DFT results

Task: estimate the rev-vdW-DF2 result for TiI4/H-covered γ-TiAl(110) (Al-terminated, 8.8 H/nm²) (1.37 nm² cell) (remark: this method missed its lab check on clean surfaces; it binds differently on the clean surface).
Answer: change in E_ads with respect to the pristine surface (positive = less strongly bound) -1.63 eV